DFT results

Al1 Ge2 Sb1 (I-42d) (+1.6% biaxial strain in the (001) plane, other dimensions held) was studied in HSE06, where its lowest optical phonon at the zone centre (negative if imaginary) equals 71.44 cm⁻¹.
Sb1 Sc2 Te1 (R-3m) was studied in SOGGA, where its lowest optical phonon at the zone centre (negative if imaginary) equals 122.8 cm⁻¹.
TiMo2 (Fd-3m) was studied in EAM (force field), where its lowest optical phonon at the zone centre (negative if imaginary) equals 88.35 cm⁻¹.
Within optB88-vdW, S5 Se1 Ti3 (R3) is found to have a lowest optical phonon at the zone centre (negative if imaginary) of 100.5 cm⁻¹.
ordered GaMo0.5W0.5O4F (P-4m2) was studied in HSE06, where its lowest optical phonon at the zone centre (negative if imaginary) equals -43.47 cm⁻¹.
In1 Ti2 (Cmcm) was studied in HSE06, where its lowest optical phonon at the zone centre (negative if imaginary) equals 28.33 cm⁻¹.
Within r2SCAN, Ag2 Cl6 Pb1 Sr1 (R-3) (+1.5% uniaxial strain along [1-100]) is found to have a lowest optical phonon at the zone centre (negative if imaginary) of 35.98 cm⁻¹.
Within r2SCAN, As3 Mo1 Ta1 W1 (R3) (on the lattice of TaWMoP3) is found to have a lowest optical phonon at the zone centre (negative if imaginary) of 137.1 cm⁻¹.
Al1 Ga1 In4 P4 Sb2 (P1) was studied in PET-OMAD-S (machine-learned potential), where its lowest optical phonon at the zone centre (negative if imaginary) equals 17.72 cm⁻¹.
Rh1 Sr1 Zn1 (P4/nmm) was studied in PBEsol, where its lowest optical phonon at the zone centre (negative if imaginary) equals 78.77 cm⁻¹, its resistivity from phonons at 300 K (in the basal plane) equals 12.04 μΩ cm, its resistivity from phonons at 300 K (along c) equals 52.41 μΩ cm, its electron-phonon coupling constant λ equals 0.265 and its electrons' mean free path at 300 K equals 10.61 nm.
Ba2 F1 H1 I2 (P-4m2) was studied in r2SCAN, where its lowest optical phonon at the zone centre (negative if imaginary) equals 64.67 cm⁻¹, its mean electronic relative permittivity equals 3.822, its long-wavelength refractive index (mean over directions) equals 1.955 and its birefringence (extraordinary less ordinary index) equals -0.013.
Within rVV10, hexagonal Sb2Te (P-3m1) (-0.8% uniaxial strain along [1-100]) is found to have a lowest optical phonon at the zone centre (negative if imaginary) of 25.49 cm⁻¹.